Calculated properties

gaseous PbF4, name: lead tetrafluoride
functional: PBE0-D3(BJ)//ωB97X-D3(BJ)
remark: not checked against measurements
vertical ionization energy: 14.33 eV
adiabatic ionization energy: 13.34 eV
vertical electron affinity: 3.28 eV
adiabatic electron affinity: 4.08 eV
anion vertical detachment energy: 4.81 eV

gaseous ZnMePh, name: methyl(phenyl)zinc
functional: B2GP-PLYP-D3(BJ)//ωB97X-D3(BJ)
remark: not checked against measurements
vertical ionization energy: 8.96 eV
adiabatic ionization energy: 8.61 eV

gaseous GaMe2(NSi2H6), name: (disilylamido)dimethylgallium
functional: CCSD(T)//ωB97X-D3(BJ)
vertical ionization energy: 9.47 eV

gaseous BH2(NH3), name: amminedihydridoboron
functional: CCSD(T)//ωB97X-D3(BJ)
remark: not checked against measurements
vertical ionization energy: 6.10 eV
adiabatic ionization energy: 5.61 eV
adiabatic electron affinity (the anion is in loosely held pieces): 1.54 eV
anion vertical detachment energy (the anion is in loosely held pieces): 1.48 eV

gaseous NbF3, name: niobium trifluoride
functional: r2SCAN-D4//ωB97X-D3(BJ)
remark: not checked against measurements; a ground state's spin is unsure
vertical ionization energy: 8.57 eV
adiabatic ionization energy: 8.19 eV
vertical electron affinity: 0.85 eV
adiabatic electron affinity: 0.91 eV
anion vertical detachment energy: 0.98 eV

gaseous Cu(NEt2), name: (diethylamido)copper
functional: r2SCAN-D4//ωB97X-D3(BJ)
remark: not checked against measurements
vertical ionization energy: 6.73 eV
adiabatic ionization energy: 6.52 eV
vertical electron affinity: 0.88 eV
adiabatic electron affinity: 0.95 eV
anion vertical detachment energy: 1.07 eV

gaseous Ni(PF3)2, name: bis(trifluorophosphine)nickel
functional: PBE0-D3(BJ)//ωB97X-D3(BJ)
remark: not checked against measurements; the double hybrid and the other functionals disagree
vertical ionization energy: 8.09 eV
adiabatic ionization energy: 7.21 eV
adiabatic electron affinity: 0.97 eV
anion vertical detachment energy: 1.22 eV

gaseous Pt(MeCp), name: (methylcyclopentadienyl)platinum
functional: PBE0-D3(BJ)//ωB97X-D3(BJ)
remark: not checked against measurements
vertical ionization energy: 7.12 eV
vertical electron affinity: 1.18 eV
adiabatic electron affinity (the anion is rearranged): 1.36 eV

gaseous NbCl3, name: niobium trichloride
functional: ωB97M-V//ωB97X-D3(BJ)
remark: not checked against measurements
vertical ionization energy: 8.34 eV
adiabatic ionization energy: 8.10 eV
vertical electron affinity: 1.81 eV
adiabatic electron affinity: 2.17 eV
anion vertical detachment energy: 2.44 eV

gaseous CoO2, name: cobalt dioxide
functional: PBE0-D3(BJ)//ωB97X-D3(BJ)
remark: not checked against measurements; a ground state's spin is unsure
vertical ionization energy: 10.59 eV
vertical electron affinity: 2.98 eV
adiabatic electron affinity: 3.13 eV

gaseous Mg(SMe)2, name: bis(methanethiolato)magnesium
functional: r2SCAN-D4//ωB97X-D3(BJ)
remark: not checked against measurements
vertical ionization energy: 8.08 eV
adiabatic ionization energy: 8.05 eV
vertical electron affinity: 0.20 eV
adiabatic electron affinity: 1.01 eV
anion vertical detachment energy: 1.63 eV

gaseous AsCl2(NHtBu), name: (tert-butylamino)dichloroarsine
functional: B2GP-PLYP-D3(BJ)//ωB97X-D3(BJ)
remark: not checked against measurements
vertical ionization energy: 9.33 eV
adiabatic electron affinity: 1.34 eV
anion vertical detachment energy: 2.92 eV

gaseous In(acac), name: (acetylacetonato)indium
functional: ωB97M-V//ωB97X-D3(BJ)
remark: not checked against measurements
vertical ionization energy: 8.45 eV
adiabatic ionization energy: 7.82 eV

gaseous VO(OMe), name: methoxooxovanadium
functional: ωB97M-V//ωB97X-D3(BJ)
remark: not checked against measurements; unsure, as CCSD(T) disagrees
vertical ionization energy: 8.57 eV
adiabatic ionization energy: 7.81 eV

gaseous IrMe3, name: trimethyliridium
functional: r2SCAN-D4//ωB97X-D3(BJ)
remark: not checked against measurements
vertical ionization energy: 7.40 eV
adiabatic ionization energy: 7.35 eV
adiabatic electron affinity: 0.40 eV
anion vertical detachment energy: 1.52 eV

gaseous C2H5F, name: fluoroethane
functional: B2GP-PLYP-D3(BJ)//ωB97X-D3(BJ)
vertical ionization energy: 12.47 eV
adiabatic ionization energy: 11.36 eV